First-principles data

[TASK] oxygen vacancy with incorporated hydrogen near the interface between amorphous La2O3 and the amorphous SiO2 beneath it, 0.3 Å into the a-SiO2 from interface 1 (remark: one site in one model; the passivant doesn't stay bonded at the defect; includes a wider rearrangement of the stack; an unsure charge correction; its depth differs with its charge; the same calculation in HSE06 missed its lab check): (+3/+1) charge transition level above the a-La2O3 VBM = 0.95 eV
[HSE06] interstitial H near the interface of amorphous La2O3 on amorphous HfO2, 6.3 Å into the amorphous La2O3 from interface 2, bonded to 1 O at charge +1, bonded to 4 La at charge -1 (remark: one site in one model; a metastable level; the H stays a proton, with its electrons on the stack's own atoms; its depth differs with its charge; this method missed its lab check): (0/-1) charge transition level above the a-La2O3 VBM = 2.24 eV, trap depth below the conduction band of amorphous La2O3, 0/-1 transition = 2.49 eV, (0/-1) charge transition level above the a-HfO2 VBM = 2.94 eV, trap depth below the conduction band of amorphous HfO2, 0/-1 transition = 2.61 eV